First-principles data

Task: estimate the DFT-PBEsol result for Al$_{2}$PAs (P$\bar{4}$m2, #115) (on the lattice of Ga2PAs) (remark: without LO-TO splitting).
Answer: top zone-centre optical mode 422 cm^-1

Task: estimate the MACE-MPA-0 (machine-learned potential) result for the zirconium vanadium nitride ZrVN$_{2}$ (P4/mmm, #123) (remark: without LO-TO splitting).
Answer: top zone-centre optical mode 481 cm^-1